When Al22Ga14N36 doped with silicon is calculated with VASP (PBE+U), the defect level (VBM = 0) is 2.041 eV, the deep-level transient spectroscopy (DLTS) peak temperature is 1940 K and the coefficient of radiative electron capture is 0.150 10⁻¹³ cm³/s.